Computed values

| compound | space group | theory | remark | result |
|---|---|---|---|---|
| YScGe2O7 | C2, no. 5 | r²SCAN | signs depend on the cell's orientation | electronic contribution to the electro-optic coefficient r43 -0.10 pm/V; electronic contribution to the electro-optic coefficient r32 -0.10 pm/V; electronic contribution to the electro-optic coefficient r61 0.30 pm/V; electronic contribution to the electro-optic coefficient r52 0.18 pm/V; electronic contribution to the electro-optic coefficient r22 0.14 pm/V; electronic contribution to the electro-optic coefficient r63 0.18 pm/V |
| Sr2MgBiSb | Cmc21 | r2SCAN and r2SCAN+rVV10 | signs depend on the cell's orientation | electronic contribution to the electro-optic coefficient r23 0.49 pm/V; electronic contribution to the electro-optic coefficient r42 0.47 pm/V; electronic contribution to the electro-optic coefficient r51 -0.49 pm/V; electronic contribution to the electro-optic coefficient r33 0.68 pm/V; electronic contribution to the electro-optic coefficient r13 -0.48 pm/V |
| gamma-SeO2 | - | r2SCAN and r2SCAN+rVV10 | signs depend on the cell's orientation | electronic contribution to the electro-optic coefficient r51 -1.54 pm/V; electronic contribution to the electro-optic coefficient r33 -2.30 pm/V; electronic contribution to the electro-optic coefficient r13 -1.10 pm/V; electronic contribution to the electro-optic coefficient r42 -0.47 pm/V; electronic contribution to the electro-optic coefficient r23 -0.40 pm/V |
| YSc(AsO4)2 | I-4m2, no. 119 | r²SCAN | signs depend on the cell's orientation | electronic contribution to the electro-optic coefficient r13 0.42 pm/V; electronic contribution to the electro-optic coefficient r51 0.36 pm/V |
| Ba2Sr2BiSbO | I4mm, no. 107 | r2SCAN and r2SCAN+rVV10 | signs depend on the cell's orientation | electronic contribution to the electro-optic coefficient r13 -0.03 pm/V; electronic contribution to the electro-optic coefficient r33 -0.77 pm/V; electronic contribution to the electro-optic coefficient r51 -0.03 pm/V |
| Al4SbAs3 | P-43m, no. 215 | r2SCAN and r2SCAN+rVV10 | signs depend on the cell's orientation | electronic contribution to the electro-optic coefficient r41 1.62 pm/V |
| Zn3InGaO6 | R3m | r²SCAN | signs depend on the cell's orientation | electronic contribution to the electro-optic coefficient r33 0.83 pm/V; electronic contribution to the electro-optic coefficient r13 -0.15 pm/V; electronic contribution to the electro-optic coefficient r51 -0.15 pm/V; electronic contribution to the electro-optic coefficient r22 0.07 pm/V |
| ZnTiO3 | Cmc21, no. 36 | r²SCAN | signs depend on the cell's orientation | electronic contribution to the electro-optic coefficient r42 0.36 pm/V; electronic contribution to the electro-optic coefficient r51 0.16 pm/V; electronic contribution to the electro-optic coefficient r33 1.95 pm/V; electronic contribution to the electro-optic coefficient r23 0.37 pm/V; electronic contribution to the electro-optic coefficient r13 0.14 pm/V |